Calculated properties

crystal, space group, method, remark, formation enthalpy [eV atom⁻¹]
ordered Sn0.4Ge0.3Si0.3, "R3m, rhombohedral", MS2, doubtful: it includes the strain energy of another functional's geometry, 0.16